Computed values

| Formula | Case | Method | B-O Wiberg bond order (bond to the leaving group) | Intrinsic atomic orbital charge on the central B [e] | Intrinsic atomic orbital charge on the leaving O [e] | B-O Wiberg bond order (forming bond) |
|---|---|---|---|---|---|---|
| first transition state in the aqueous cleavage of the B-O bond of B(OH)2-OSi(OH)3 (a cluster model of borosilicate glass) by water | 4 further explicit waters, in pure water, associative path; at this point: B-O forms | ωB97M-V/SMD//B3LYP-D4 | 0.91 | 0.92 | -0.87 | 0.26 |